formula, symmetry, system, method, result
Al5InN6, "P31m, #157", (0001) in-plane biaxial strain of +3%, PET-OMAD-S (machine-learned potential), "energy relative to the unstrained cell 23.60 meV/atom; mean in-plane stress, positive in tension 10.64 GPa"
ordered Sn0.5Si0.5O2, "Pc, #7", uniaxial [010] strain of +1%, PET-MAD-S 1.6 (machine-learned potential), "energy relative to the unstrained cell 0.115 meV/atom; uniaxial stress, positive in tension 0.192 GPa"
Co2Ni3Si10, Immm, +1.5% uniaxial strain along [100], SevenNet-l3i5 (machine-learned potential), "energy relative to the unstrained cell 0.890 meV/atom; uniaxial stress, positive in tension 1.480 GPa"
ordered Zr0.5Ti0.5N, "R-3m, #166", (0001) in-plane biaxial strain of +1%, CHGNet 0.3.0 (machine-learned potential), "energy relative to the unstrained cell 1.127 meV/atom; mean in-plane stress, positive in tension 1.843 GPa"